Crystal, System, Method, Remark, Result
perovskite SrTiO₃:Ba (1 Ba_Sr per 4 f.u.), "(111) film clamped to the lattice of SrRuO3, space group Pm, pseudocubic axes a ≤ b ≤ c, single domain at 0 K and fixed strain", r²SCAN+rVV10 with PBEsol's Born charges and ε∞, "this method missed its lab check; functionals disagree over twofold along one direction; functionals disagree on how polar it is; for one orientation of the dopants; the cell is polar, so this may be a frozen ferroelectric's response; omits the quantum motion that keeps real SrTiO3 non-polar", mean static permittivity 220; static permittivity normal to the film 137; static permittivity along a 281; static permittivity along b 190; static permittivity along c 190
polar orthorhombic (Pca21) ZrO₂ with Y on 12.5% of the cation sites and Nb on 12.5% of the cation sites, "zero stress, one Zr₂₄Y₄Nb₄O₆₄ special quasirandom structure (SQS)", r²SCAN+rVV10, -, mean static permittivity (at fixed strain) 27.5; static permittivity along the long axis a (at fixed strain) 22.8; static permittivity along b (at fixed strain) 29.5; static permittivity along the polar axis c (at fixed strain) 30.4
"Pca2₁ HfO₂ with 3.12% Sr on cation sites, compensated by vacancies on 1.56% of O sites", "(111)-oriented film at -2% biaxial strain, single Hf₃₁SrO₆₃ special quasirandom structure", DFT-PBEsol, not checked against measurements, mean static permittivity (at fixed strain) 21.4; static permittivity normal to the film (at fixed strain) 23.2; mean optical permittivity 5.10; static permittivity along the long axis a (at fixed strain) 19.1; static permittivity along b (at fixed strain) 22.6; static permittivity along the polar axis c (at fixed strain) 22.5
"La-doped t-HfO₂ (P42/nmc) with 6.25% cation substitution, 1.56% charge-compensating and 1.56% uncompensated O vacancies per O site", "zero stress, one Hf₃₀La₂O₆₂ special quasirandom structure (SQS)", DFT-HSE06, "the same calculation in r2SCAN+rVV10 missed its lab check; the tetragonal cell is distorted, and is tetragonal only on average", mean static permittivity (at fixed strain) 34.0; lowest principal static permittivity (at fixed strain) 23.9; middle principal static permittivity (at fixed strain) 31.3; highest principal static permittivity (at fixed strain) 46.9
"tetragonal (P42/nmc) phase of Hf₀.₅Zr₀.₅O₂ doped with Be on 6.25% of cation sites, with 3.12% of the O sites vacant for charge compensation", "zero stress, one Hf₁₅Zr₁₅Be₂O₆₂ special quasirandom structure (SQS)", DFT-r2SCAN, "the same calculation in r2SCAN+rVV10 missed its lab check; the tetragonal cell is distorted, and is tetragonal only on average; functionals disagree widely", mean static permittivity (at fixed strain) 24.9; lowest principal static permittivity (at fixed strain) 18.2; middle principal static permittivity (at fixed strain) 26.2; highest principal static permittivity (at fixed strain) 30.2
polar o-Hf₀.₅Zr₀.₅O₂ with 12.5% of the cations replaced by Te, "zero stress, one Hf₁₄Zr₁₄Te₄O₆₄ special quasirandom structure (SQS)", DFT (LDA), -, mean static permittivity (at fixed strain) 26.4; static permittivity along the long axis a (at fixed strain) 26.3; static permittivity along b (at fixed strain) 28.5; static permittivity along the polar axis c (at fixed strain) 24.5
anatase TiO2, "(101) film at -3% biaxial strain, space group C2/m, the ideal anatase cell's axes, single domain at 0 K and fixed strain", r²SCAN+rVV10 with PBEsol's Born charges and ε∞, this method missed its lab check, mean static permittivity 41.1; static permittivity normal to the film 63.5; static permittivity along a 61.6; static permittivity along b 36.7; static permittivity along c 24.8
m-phase ZrO₂ (P21/c) containing lanthanum at 6.25% and tungsten at 3.12% of all cations, "zero stress, one Zr₂₉La₂WO₆₄ special quasirandom structure (SQS)", DFT-PBEsol, -, mean static permittivity (at fixed strain) 22.2; lowest principal static permittivity (at fixed strain) 17.8; middle principal static permittivity (at fixed strain) 23.2; highest principal static permittivity (at fixed strain) 25.6
monoclinic (P21/c) HfO2 with Al on 6.25% of the cation sites and compensating vacancies on 1.56% of the O sites, "clamped to the polar phase's (111) plane at -1% biaxial strain, in its own lowest orientation, one quasi-random Hf30Al2O63 cell", DFT-PBEsol, not checked against measurements; the monoclinic phase is strongly distorted, "mean static permittivity (at fixed strain) 23.3; static permittivity normal to the film (at fixed strain, with its long axis at about 55° to the film's normal, its twofold axis at about 55° to the film's normal and the normal within its acute angle) 21.6; mean optical permittivity 4.86; lowest principal static permittivity (at fixed strain) 16.1; middle principal static permittivity (at fixed strain) 23.2; highest principal static permittivity (at fixed strain) 30.7"
Lu/Ta co-doped tetragonal Hf₀.₅Zr₀.₅O₂ (P42/nmc) with 6.25% Lu and 6.25% Ta on the cation sites, "zero stress, one Hf₁₄Zr₁₄Lu₂Ta₂O₆₄ special quasirandom structure (SQS)", r²SCAN+rVV10, this method missed its lab check; linear only in small fields, mean static permittivity (at fixed strain) 60.0; lowest principal static permittivity (at fixed strain) 19.6; middle principal static permittivity (at fixed strain) 68.8; highest principal static permittivity (at fixed strain) 91.7
"Nd-substituted rutile TiO₂ (16-f.u. supercell, 2 Nd_Ti, 1 oxygen vacancy)", "lowest-energy ordering found, stress-free lattice, symmetry P1, ideal rutile axes chosen so that a ≤ b, single domain, mechanically clamped response at 0 K", DFT-PBEsol, "the same calculation in r2SCAN+rVV10 missed its lab check; the rutile cell is partly reconstructed; the rutile cell can't hold a distortion that may lower it; the cell is polar, so this may be a frozen ferroelectric's response; undoped rutile TiO2 comes out much too soft", mean static permittivity 67.6; static permittivity along a 45.8; static permittivity along b 58.0; static permittivity along c 99.1
polar orthorhombic (Pca21) ZrO₂ with Lu on 6.25% of the cation sites and Ta on 6.25% of the cation sites, "zero stress, one Zr₂₈Lu₂Ta₂O₆₄ special quasirandom structure (SQS)", r²SCAN+rVV10, -, mean static permittivity (at fixed strain) 25.0; static permittivity along the long axis a (at fixed strain) 21.5; static permittivity along b (at fixed strain) 27.1; static permittivity along the polar axis c (at fixed strain) 26.5
polar orthorhombic (Pca21) HfO2 with Co on 6.25% of the cation sites and compensating vacancies on 3.12% of the O sites, "stress-free, one quasi-random Hf30Co2O62 cell", DFT-r2SCAN, -, mean static permittivity (at fixed strain) 21.3; static permittivity along the long axis a (at fixed strain) 19.0; static permittivity along b (at fixed strain) 22.3; static permittivity along the polar axis c (at fixed strain) 22.6
"monoclinic (P21/c) Hf0.5Zr0.5O2 with La on 12.5% of the cation sites, Ge on 6.25% of the cation sites and compensating vacancies on 3.12% of the O sites", "stress-free, one quasi-random Hf13Zr13La4Ge2O62 cell", DFT-HSE06, -, mean static permittivity (at fixed strain) 20.0; lowest principal static permittivity (at fixed strain) 17.3; middle principal static permittivity (at fixed strain) 20.8; highest principal static permittivity (at fixed strain) 21.8
"tetragonal (P42/nmc) phase of HfO₂ doped with Y on 6.25% of cation sites, with 1.56% of the O sites vacant for charge compensation", "epitaxial constraint: polar phase (001), biaxial strain -2%, orientation of lowest energy for this phase, 1 SQS, Hf₃₀Y₂O₆₃", DFT-PBEsol, the same calculation in r2SCAN+rVV10 missed its lab check, "mean static permittivity (at fixed strain) 40.9; static permittivity normal to the film (at fixed strain, with its fourfold axis in the film's plane) 50.6; lowest principal static permittivity (at fixed strain) 21.4; middle principal static permittivity (at fixed strain) 43.1; highest principal static permittivity (at fixed strain) 58.3"
"Pca2₁ Hf₀.₅Zr₀.₅O₂ with 6.25% Er on cation sites, compensated by vacancies on 1.56% of O sites", "(111)-oriented film at +2% biaxial strain, single Hf₁₅Zr₁₅Er₂O₆₃ special quasirandom structure", r²SCAN+rVV10, not checked against measurements, mean static permittivity (at fixed strain) 26.0; static permittivity normal to the film (at fixed strain) 24.6; mean optical permittivity 4.81; static permittivity along the long axis a (at fixed strain) 21.2; static permittivity along b (at fixed strain) 27.1; static permittivity along the polar axis c (at fixed strain) 29.9
tetragonal (P42/nmc) Hf0.5Zr0.5O2 with Mg on 3.12% of the cation sites and compensating vacancies on 1.56% of the O sites, "clamped to the polar phase's (111) plane at +2% biaxial strain, in its own lowest orientation, one quasi-random Zr16Hf15MgO63 cell", DFT (LDA), "the same calculation in r2SCAN+rVV10 missed its lab check; the tetragonal cell is distorted, and is tetragonal only on average", "mean static permittivity (at fixed strain) 28.1; static permittivity normal to the film (at fixed strain, with its fourfold axis at about 55° to the film's normal) 26.4; lowest principal static permittivity (at fixed strain) 20.8; middle principal static permittivity (at fixed strain) 30.4; highest principal static permittivity (at fixed strain) 33.2"
"Pca2₁ Hf₀.₅Zr₀.₅O₂ with 6.25% Y on cation sites, compensated by vacancies on 1.56% of O sites", "(111)-oriented film at +3% biaxial strain, single Hf₁₅Zr₁₅Y₂O₆₃ special quasirandom structure", DFT-PBEsol, not checked against measurements, mean static permittivity (at fixed strain) 32.0; static permittivity normal to the film (at fixed strain) 30.5; mean optical permittivity 5.21; static permittivity along the long axis a (at fixed strain) 23.0; static permittivity along b (at fixed strain) 33.0; static permittivity along the polar axis c (at fixed strain) 40.1
"monoclinic (P21/c) ZrO2 with Al on 12.5% of the cation sites, Si on 6.25% of the cation sites and compensating vacancies on 3.12% of the O sites", "stress-free, one quasi-random Zr26Al4Si2O62 cell", DFT (LDA), linear only in small fields, mean static permittivity (at fixed strain) 19.7; lowest principal static permittivity (at fixed strain) 17.1; middle principal static permittivity (at fixed strain) 20.1; highest principal static permittivity (at fixed strain) 21.7
ferroelectric orthorhombic (Pca2_1) HfO₂ with 3.12% uncompensated oxygen vacancies (per O site), "(111) epilayer, biaxial strain ε_∥ = 0%, cell contents Hf₃₂O₆₂", DFT (LDA), not checked against measurements, mean static permittivity (at fixed strain) 21.4; static permittivity normal to the film (at fixed strain) 21.4; mean optical permittivity 5.58; static permittivity along the long axis a (at fixed strain) 19.4; static permittivity along b (at fixed strain) 23.7; static permittivity along the polar axis c (at fixed strain) 21.1
"tetragonal (P42/nmc) Hf₀.₅Zr₀.₅O₂ co-doped with Al on 3.12% and Y on 3.12% of the cation sites, with compensating vacancies on 1.56% of the O sites", "zero stress, one Hf₁₅Zr₁₅AlYO₆₃ special quasirandom structure (SQS)", DFT-PBEsol, "the same calculation in r2SCAN+rVV10 missed its lab check; the tetragonal cell is distorted, and is tetragonal only on average", mean static permittivity (at fixed strain) 40.5; lowest principal static permittivity (at fixed strain) 20.7; middle principal static permittivity (at fixed strain) 42.0; highest principal static permittivity (at fixed strain) 58.8
"tetragonal (P42/nmc) phase of ZrO₂ doped with Ga on 12.5% of cation sites, with 3.12% of the O sites vacant for charge compensation", "epitaxial constraint: polar phase (111), biaxial strain -2%, orientation of lowest energy for this phase, 1 SQS, Zr₂₈Ga₄O₆₂", DFT (LDA), "the same calculation in r2SCAN+rVV10 missed its lab check; the tetragonal cell is distorted, and is tetragonal only on average", "mean static permittivity (at fixed strain) 29.0; static permittivity normal to the film (at fixed strain, with its fourfold axis at about 55° to the film's normal) 27.0; lowest principal static permittivity (at fixed strain) 23.3; middle principal static permittivity (at fixed strain) 28.4; highest principal static permittivity (at fixed strain) 35.3"
"Al-substituted rutile TiO₂ (16-f.u. supercell, 2 Al_Ti, 1 oxygen vacancy)", "fully strained single-domain (101) epilayer on SnO₂, lowest-energy configuration sampled, SG P1, axes as in ideal rutile, at 0 K and constant strain", DFT-PBEsol, "the same calculation in r2SCAN+rVV10 missed its lab check; the rutile cell can't hold a distortion that may lower it; for one orientation of the dopants; the cell is polar, so this may be a frozen ferroelectric's response; undoped rutile TiO2 comes out much too soft", mean static permittivity 68.6; static permittivity normal to the film 81.6; static permittivity along a 69.5; static permittivity along b 56.6; static permittivity along c 79.8
monoclinic (P21/c) HfO2 with Nd on 6.25% of the cation sites and compensating vacancies on 1.56% of the O sites, "stress-free, one quasi-random Hf30Nd2O63 cell", DFT (LDA), -, mean static permittivity (at fixed strain) 17.8; lowest principal static permittivity (at fixed strain) 14.7; middle principal static permittivity (at fixed strain) 18.5; highest principal static permittivity (at fixed strain) 20.1